{"formula": "Ti at the Σ19 symmetric tilt grain boundary of bcc Mo with boundary plane (116) and tilt axis [1-10]", "case": "on a Mo site at a distance of 3.8 Å from the grain boundary plane, 1 solute atom per 0.61 nm² of boundary", "xc": "DFT (r2SCAN)", "remark": "this method missed its lab check", "segregation energy from substitutional solution in bulk molybdenum (negative when the solute is bound) [eV]": 0.07}